With rev-vdW-DF2, we obtain for adsorbed O3 on Rh(111) with preadsorbed O at 6.0 atoms/nm² (lateral cell area: 1.01 nm²) (remark: an adsorbed state may be short-lived; it may split as it lands) a nearest-neighbour O_ads–Rh_surf distance of 1.96 Å and a max. O-O bond length (adsorbate) of 1.41 Å.